DFT results

We ran r2SCAN+D3(BJ) on a two-dimensional structure of iridium bromide IrBr3 in C2/m, no. 12 (number of layers: 1) and found that its cleavage energy Ecl is 0.24 J/m2. When a neutral Zn self-interstitial in sodium zinc arsenide NaZnAs in P4/nmm, no. 129 (24-atom cell, μi = μi(pure element)) is calculated with SevenNet-l3i5 (machine-learned potential), the energy of formation is 1.80 eV. When the (11-20) surface of Al3AsSb2 in P3m1 (10.6 Å film) is calculated with PBE+D3(BJ), the calculated Eg (direct) is 0.813 eV. When Sc substituting for Hf (site 1 of 2) in Hf3ZrO8 in Pmm2 (1 in 6) is calculated with PET-OMat-S+D3(BJ) (machine-learned potential), the energy of substitution is 2.78 eV.